| crystal | symmetry | system | theory | remark | E_f [eV] |
|---|---|---|---|---|---|
| Cs-Mg-Pb compound Cs2MgPb | No. 63 | neutral lead-site vacancy, 32-atom cell, chemical potentials of the pure elements | MS1 | doubtful: it includes the strain energy of another functional's geometry | 1.72 |
| In3Ga2P5 | C2 | neutral Ga-on-P antisite (site 3 of 3), 30-atom cell, from the pure elements | MACE-MPA-0 (machine-learned potential) | - | 1.15 |
| rhombohedral CdSnO3 | - | neutral cadmium self-interstitial, 40-atom cell, chemical potentials of the pure elements | MACE-MPA-0 (machine-learned potential) | doubtful: the cell, or its vacuum, may be too small for this result | 1.56 |
| ordered Mg0.4Hg0.4Zn0.2S | No. 8 | neutral mercury antisite on the sulfur site (next to 1 Hg and 3 Mg), 30-atom cell, chemical potentials of the pure elements | DFT (PBEsol) | doubtful: two programs disagree under PBEsol | 3.49 |
| La-Pd-Au compound La5Pd2Au | No. 140 | neutral gold-site vacancy, 32-atom cell, chemical potentials of the pure elements | r²SCAN+SOC | doubtful: it includes the strain energy of another functional's geometry | 2.44 |
| layered LiMoO2 | No. 166 | neutral lithium antisite on the molybdenum site, 28-atom cell, chemical potentials of the pure elements | hybrid DFT (HSE06) | doubtful: it includes the strain energy of another functional's geometry | -3.60 |
| Mg-Ag-Cu compound Mg3AgCu2 | No. 123 | neutral copper-site vacancy, 24-atom cell, chemical potentials of the pure elements | optB88-vdW | doubtful: it includes the strain energy of another functional's geometry | 0.54 |
| HfZrCN | I-4m2 | neutral Hf vacancy (next to 4 C and 2 N), 32-atom cell, from the pure elements | GAM | doubtful: it includes the strain energy of another functional's geometry | 5.54 |